With r²SCAN on r²SCAN+rVV10 geometries, we obtain for a surface Ti atom (bonded to 5 O, and to Cl of the adsorbate; 0.8 Å below the adsorbate-free surface's top heavy atom; one of 2 alike) beside reacted SiCl4 (split into Cl3Si (on O and Ti) and Cl (on Ti)) on bare anatase TiO2(101) (coverage 0.86 per nm²) (remark: other products may be lower) a Bader charge on Ti in the ground state of 2.27 e and a Bader charge on core-ionised Ti, counting the hole's positive charge of 2.07 e. With r²SCAN, we obtain for a C vacancy near the interface of nitrided SiO2 on the polar faces of 4H-SiC (6.4 Å into the 4H-SiC from interface 1, the Si face, (0001), of 4H-SiC against nitrided SiO2, at a site bonded to 4 Si) (remark: one site in one model; the same calculation in HSE06 missed its lab check) a U_eff (q = +1) of 0.21 eV, a U_eff (q = 0) of 1.04 eV and a U_eff (q = -1) of 0.16 eV. With r²SCAN with half a core hole, we obtain for an O atom (neighbours In at 2.09 Å (which has 6 O), In at 2.19 Å (6 O), In at 2.20 Å (6 O), In at 2.30 Å (5 O); 2.88 Å from the defect) at an O vacancy (charge +2; the missing O was bonded to 4 In; nearest metals In at 1.8 Å, In at 2.3 Å, In at 2.5 Å, In at 2.8 Å and Ga at 3.5 Å) in a-In-Ga-O (cation ratio In:Ga = 2:1) (1 eV broadening applied, energy calibrant: measured ZnO peak) (remark: such values missed their lab check; a learned potential made the glass; includes a lasting rearrangement of the glass) an O K-edge onset energy (σ = 0.25 Mb) of 531.32 eV, an intensity-weighted mean energy of the O K-edge absorption (528–548 eV) of 538.53 eV, an O K-edge NEXAFS peak position (1st of 4) of 533.8 eV, an energy of the 2nd of 4 peaks in the O K-edge XANES of 537.3 eV, an O K-edge absorption peak energy (3rd of 4 peaks) of 540.6 eV and a 4th peak energy in O K-XANES (of 4 peaks) of 546.5 eV. Calculations on one He atom on a free-standing trigonal prismatic (1H) WSe₂ monolayer with one top-plane Se atom removed (at the transition state for permeation) with HSE06-D3(BJ) on r²SCAN+rVV10 geometries yield a computed band gap at Γ for a periodic sheet of 80 atoms of 1.15 eV. Calculations on gaseous WClBr3 (name: tribromochlorotungsten) with binary-encounter-Bethe (BEB) theory on G0W0 levels//ωB97X-D3(BJ) (remark: not checked against measurements) yield a maximum total ionisation cross section by electron impact of 21.4 Å² and an electron energy at the ionization cross section maximum of 63 eV. Calculations on an In atom (bonded to 6 O; 3.72 Å from the defect) at an O vacancy holding one H (charge -1; as H on metal; the missing O was bonded to 1 In and 3 Zn; nearest metals Zn at 1.7 Å, In at 1.8 Å, Zn at 2.2 Å, Zn at 2.5 Å and Zn at 3.5 Å) in amorphous In-Ga-Zn oxide (In:Ga:Zn = 1:1:2) with r²SCAN (remark: such values missed their lab check, which had only other elements; a learned potential made the glass; it may ionize in a larger cell; metals trap two of the electrons, and in HSE06 such forms are almost never as stable as charge +1) yield a ¹¹⁵In NQCC (C_Q) of -328 MHz and an electric field gradient asymmetry parameter of 0.84. With r²SCAN, we obtain for an O atom (neighbours In at 2.06 Å (which has 4 O), In at 2.15 Å (6 O), In at 2.29 Å (6 O); 2.64 Å from the defect) at interstitial H (charge -1; as H on metal; nearest metals Zn at 1.8 Å, In at 2.0 Å, In at 2.1 Å, Zn at 2.9 Å and Zn at 2.9 Å) in a-In-Zn-O (cation ratio In:Zn = 1:2) (remark: not checked against measurements; a learned potential made the glass; usually not the lowest form at this charge; includes a lasting rearrangement of the glass; without the cell's charged background, about 0.2 eV higher per unit of positive charge; with the core hole its sign may differ) a ΔEB(O 1s, initial state) with respect to the pristine-film O average of -0.57 eV and an initial-state O 1s core-level binding energy shift relative to the same atom in the defect-free structure of -0.43 eV. Calculations on a (10-11)-oriented aluminum nitride surface (space group No. 186) (wurtzite, 18.9 Å thick slab relaxed in a 1×1 surface cell, cleaved between planes 0.39 Å apart, Al-terminated on both sides, on one face, the Al atom 1.82 Å beneath the outermost atom) with r²SCAN (remark: may depend on the slab's thickness) yield a z − z_bulk (z along the outward surface normal) of -0.19 Å, a lateral displacement relative to the bulk-terminated position of 0.15 Å, a partial charge from Bader analysis of 2.40 e, a d_min(Al-N) of 1.825 Å and a magnetic moment on the atom of 0.00 Bohr magnetons. With r²SCAN+rVV10, we obtain for the reaction H2S(g) → SH* + H* (dissociative adsorption) at the two atoms of one dimer (bare Ge and bare Ge) on bare germanium (001) wafer surface, 2×1 reconstructed (surface cell area 2.56 nm²) (remark: this method missed its lab check on barriers) an activation barrier from the adsorbed state of 0.32 eV, a relative energy of the transition state (zero = separated reactants) of -0.47 eV and a reverse activation energy of 1.26 eV. Calculations on a short-circuited TiN(111)/AlN(0001)/TiN(111) capacitor with a wurtzite film and Ti-terminated electrodes (8 cation planes thick, rock-salt TiN strained to fit the film, abrupt single-domain model, with 2/3 N added for each outermost cation at its top interface, at the bottom electrode) with RPBE on r²SCAN+rVV10 geometries (remark: the same calculation in r2SCAN+rVV10 missed its lab check; an electrode reconstructed; includes any change in the interface's bonding) yield a ΔφBn on switching P from pointing toward the electrode to pointing away from it of -0.36 eV. With RPBE//r²SCAN+rVV10, we obtain for the reaction N2(g) → N2* (addition to dangling bonds; one N atom bonds to each site) at two top atoms that face each other across a trough (bare Si and bare C) on 4H-SiC(11-20) that is otherwise covered with H (surface cell area 1.07 nm²) (remark: not checked against measurements; one of the step's bonds has already formed) an adsorption energy of the reactant before it reacts (negative values mean binding) of 0.05 eV. With HSE06 on r²SCAN geometries, we obtain for an O atom (bonded to 3 Ga at 1.82 to 1.95 Å) (the higher in coupling of 2 such) in a-Ga-Zn-O (cation ratio Ga:Zn = 5:1) (pristine structure from quench run 3) (remark: such values missed their lab check; a learned potential made the glass) a ¹⁷O quadrupole coupling constant (C_Q) of 6.25 MHz. Calculations on an In atom (bonded to 6 O at 2.08 to 2.33 Å) in a-In-Zn-O (cation ratio In:Zn = 5:1) (pristine structure from quench run 4) with r²SCAN (remark: such values missed their lab check, which had only other elements; a learned potential made the glass; the sign means little, as η is near 1) yield a ¹¹⁵In NQCC (C_Q) of -242 MHz and an electric field gradient asymmetry parameter of 0.94. Calculations on the aqueous Si–Ge oxidation reaction between H₂SO₅ and the Si(GeH₃)₂(OH)–GeH₃ molecular cluster model of SiGe (multi-step oxidation pathway, 3 extra explicit waters, 1 mol L⁻¹ pre-associated etchant) with B3LYP-D4/C-PCM (remark: this method missed its lab check; ωB97M-V's barriers for Ge and SiGe are far above those from measured etch rates) yield a rise in G at 25 °C evaluated between the same two points as the ωB97M-V barrier of 73.1 kJ mol⁻¹. With DD-r²SCAN, we obtain for Zr-site Fe (Fe_{Zr}) in monoclinic zirconia (N↑ − N↓ equivalent to 4 μB at q = 0 and 5 μB at q = -1) (remark: the spin is unsure; such values missed their lab check) a FWHM at 0 K of the luminescence from electron capture by a centre of charge 0 of 0.61 eV. With r²SCAN+rVV10, we obtain for one adsorbed Os atom on an Cu(111) substrate an adatom–Cu bond length (shortest) at the lowest-barrier diffusion transition state of 2.38 Å, a saddle-point height over the outermost atom of the clean surface, lowest-energy hopping path of 1.82 Å, a q_Bader(TS), lowest-barrier hop of -0.12 e and an adatom spin moment magnitude (Hirshfeld) at the lowest-barrier hopping saddle point of 2.68 Bohr magnetons.